DFT results

SnS2 in I-42d by PBE0@PBE → calculated bandgap energy 3.46 eV; vs measured: SnS2 (phase not stated): band gap = 2.18 eV (bulk)